{"compound": "Lu5Se4", "space_group": "R-3m", "method": "r2SCAN meta-GGA", "shear modulus [GPa]": 38, "Young's modulus (Y) [GPa]": 99}
{"compound": "Y3Cu5 intermetallic", "space_group": "Cmcm, #63", "method": "r2SCAN meta-GGA", "fraction of the positive contribution to thermal expansion canceled by modes with negative Grüneisen parameters at 300 K (r2SCAN) [%]": 0.00, "mean linear thermal expansion coefficient at 300 K within the full quasi-harmonic approximation (r2SCAN) [ppm/K]": 18.7}
{"compound": "Ba2GeSe", "space_group": "Cmcm, #63", "method": "r2SCAN meta-GGA", "shear modulus [GPa]": 19, "Young's modulus (Y) [GPa]": 48}
{"compound": "scandium tin boride (Sc3SnB)", "space_group": "Pm-3m, #221", "method": "r2SCAN meta-GGA", "current spin polarization (I_maj − I_min)/(I_maj + I_min) [%]": 0.00, "lowest intraband plasma frequency over all polarization directions [eV]": 1.53, "largest plasma energy ħω_p along any direction [eV]": 1.53, "resistivity–MFP product [10⁻¹⁶ Ω m²]": 60.3, "ρλ along the best axis [10⁻¹⁶ Ω m²]": 60.3, "resistivity × electron MFP, worst axis [10⁻¹⁶ Ω m²]": 60.3}
{"compound": "strontianite (SrCO3)", "space_group": "Pnma", "system": "temperature: 300, mass of: Sr, mass: 207.2", "method": "Boltzmann equation in r2SCAN, with Sr's mass set to 207.2", "relative coherence contribution to the lattice thermal conductivity at 300 K (BTE, r2SCAN, one element's mass changed) [%]": 7.12, "four-phonon contribution to the total scattering rate of heat-carrying phonons at 300 K with one element's mass modified (BTE, r2SCAN) [%]": 10.5, "phonon MFP at 50% κL accumulation at 300 K from the r2SCAN BTE with the atomic mass of one element modified [nm]": 22.5, "lattice thermal conductivity along the a axis at 300 K from the Boltzmann transport equation in r2SCAN with the atomic mass of one element changed [W/(m K)]": 2.77, "b-direction κph at 300 K from the Peierls–Boltzmann equation at the r²SCAN level, with one element assigned a different atomic mass [W/(m K)]": 2.88, "c-axis lattice thermal conductivity at 300 K from the Boltzmann transport equation in r2SCAN with the atomic mass of one element altered [W/(m K)]": 2.90}
{"compound": "thallium niobium chloride (Tl2Nb3Cl9)", "space_group": "C2/m, #12", "method": "r2SCAN+rVV10", "E_f [eV atom⁻¹]": -1.5}
{"compound": "Y4Si3", "space_group": "I-43d", "method": "r2SCAN meta-GGA", "volume per atom [Å^3/atom]": 24}
{"compound": "wurtzite-derived Mg2PN3", "method": "r2SCAN meta-GGA", "shear modulus [GPa]": 94, "Young's modulus (Y) [GPa]": 237}
{"compound": "silver aluminum telluride", "space_group": "I-42d, #122", "method": "Boltzmann equation in r2SCAN", "fractional contribution of intermode tunnelling to κph at T = 300 K from the phonon Boltzmann equation in r2SCAN [%]": 5.00, "lattice thermal conductivity anisotropy ratio κ_max/κ_min at 300 K (BTE, r2SCAN)": 1.05, "smallest principal value of the lattice thermal conductivity tensor at 300 K calculated with the r²SCAN functional [W/(m K)]": 2.00, "r2SCAN BTE mode-averaged phonon linewidth normalized by frequency at 300 K [%]": 2.60, "mean κ_lat at T = 300 K obtained by solving the phonon Boltzmann equation with r2SCAN force constants [W/(m K)]": 1.64}
{"compound": "ruthenium oxide (Ru2O5)", "space_group": "C2/c, #15", "method": "r2SCAN meta-GGA", "calculated density [g cm⁻³]": 6.33, "energy above the lowest-energy combination of other phases [meV per atom]": -4, "cohesive energy [eV atom⁻¹]": 4.86, "total density of states (TDOS) at EF [per eV per atom]": 0.05}
{"compound": "zinc silicate", "space_group": "R-3, #148", "method": "HSE06 hybrid DFT", "calculated direct band gap [eV]": 4.83, "measured": "band gap = 5.4 eV (willemite)"}
{"compound": "scandium tungsten oxide (ScWO4)", "space_group": "P2/c, #13", "method": "r2SCAN+U with the gap of HSE06, with independent particles", "optical constant k of the film at 248 nm": 0.80, "film RI at 248 nm": 2.92}
{"compound": "Fe8Co2Ga intermetallic", "space_group": "C2/m, #12", "method": "r2SCAN meta-GGA", "volume per atom [Å^3/atom]": 12}
{"compound": "CaGdAl4 intermetallic", "space_group": "F-43m, #216", "method": "Meep, on r2SCAN", "dense-line contrast of the mask [%]": 93.1, "two-pitch best-focus delta of the mask [nm]": 16.6}
{"compound": "strontium bismuth oxide (Sr7Bi3O2)", "space_group": "I4/mmm, #139", "method": "r2SCAN+rVV10", "volume per atom [Å^3/atom]": 30}
{"compound": "titanium dioxide-II", "method": "r2SCAN, from the elastic constants", "compressional wave speed in the polycrystal [km/s]": 9.04, "shear-wave speed in the polycrystal [km/s]": 4.66, "Debye characteristic temperature from elastic data [K]": 712, "measured": "TiO2 (phase not stated): longitudinal speed of sound = 9.26 km/s (298 K); TiO2 (rutile, P42/mnm): transverse speed of sound = 5.14 km/s (polycrystal, Hill average from single-crystal data), Debye temperature = 740 K (298 K, calorimetric, heat capacity)"}